First-principles data

r2SCAN+rVV10 run on PbClF(001) grown on CaO2(001) finished: work per unit area to separate the interface into two free surfaces = 0.290 J m-2, minimum distance across the interface d_min = 2.80 Å, interface dipole barrier = 0.184 eV
r2SCAN meta-GGA run on In3Hf4O12 [R3] finished: density = 8.86 g/cm^3, energy relative to competing phases = 126 meV/atom, cohesive energy (E_coh) = 6.44 eV atom⁻¹, electronic DOS g(EF) = 0.22 per eV per atom
GGA-PBEsol run on LaY2BiTa2O12 [P2/c, #13] finished: G-modulus = 62 GPa, E = 162 GPa
r2SCAN+rVV10 run on monoclinic Al2O3(100) grown on SiGe(110) finished: work per unit area to separate the interface into two free surfaces = 0.294 J m-2, minimum distance across the interface d_min = 1.71 Å, interface dipole barrier = -0.777 eV